Simulation summary

1. Au5Cu in P-62m, #189, (10-10) facet, film thickness 12.7 Å: r2SCAN+SOC (remark: doubtful) work function 4.97 eV
2. UCuPO in P4/nmm, #129, (100) facet, film thickness 7.4 Å: LDA+U work function 3.84 eV